{"compound": "monoclinic Sn₂Ge₂SeS₂Te", "space_group": "Pm", "method": "PET-MAD-S 1.6 (machine-learned potential)", "remark": "doubtful: it includes the strain energy of another functional's geometry", "mixing energy relative to Sn₂Ge₂Se₃Te and Sn₂Ge₂S₃Te in the Pm structure [meV per atom]": 0.642}
{"compound": "monoclinic BiSbAs₂O₈", "space_group": "Pm", "method": "rVV10", "lattice parameter a [Å]": 4.823, "b lattice parameter [Å]": 7.244, "lattice parameter c [Å]": 5.212}
{"compound": "tetragonal LaCu₂Ge₂", "space_group": "I4/mmm", "system": "(100) surface, 4.2 Å film", "method": "DFT (PBEsol)", "calculated energy gap [eV]": 0.00}
{"compound": "ZrNbZn2", "space_group": "Amm2", "method": "MACE-MPA-0 (machine-learned potential)", "ΔHf [eV/atom]": -0.12}
{"compound": "HfSTe", "space_group": "P3m1", "system": "sheet, 2 layers", "method": "PBE+D3(BJ)", "DOS within ~0.2 eV of EF [states/eV per atom]": 0.226}
{"compound": "orthorhombic IrRuO₄", "space_group": "Cmmm", "method": "SevenNet-l3i5 (machine-learned potential)", "G_Hill [GPa]": 73.58, "Young's modulus E in the Hill approximation [GPa]": 201.4, "highest Γ-point phonon frequency of the simulation cell [cm^-1]": 627.8, "isotropic Poisson ratio (VRH)": 0.369, "longitudinal wave speed cL in a polycrystal [km s⁻¹]": 6.258, "vt (polycrystal) [km s⁻¹]": 2.855}
{"compound": "monoclinic InGa₂Al₃Sb₆", "space_group": "C2", "method": "DFT (PBE)", "ΔHf [eV/atom]": -0.15}
{"compound": "tetragonal SnSb", "space_group": "I-4m2", "system": "(100) surface, 14.9 Å film", "method": "AM05", "work function Φ [eV]": 4.14}
{"compound": "monoclinic Ga₃Al₂AsSb₄", "space_group": "Cm", "method": "DFT (PBEsol)", "cell volume per atom [Å3/atom]": 27.5}
{"compound": "tetragonal HfTiO₄", "space_group": "I4₁/a", "method": "SevenNet-0 (machine-learned potential)", "cell volume per atom [Å3/atom]": 10.7}
{"compound": "tetragonal KCu₄S₃", "space_group": "P4/mmm", "system": "C_S defect (4-fold site), 1 in 12", "method": "DFT (PBEsol)", "substitution energy E_sub [eV]": 4.15}
{"compound": "CoSi₂", "system": "(111)-cut slab, about 9 Å thick, with W for the outermost Si", "method": "optB88-vdW", "total magnetic moment per atom [μB/atom]": 0.10}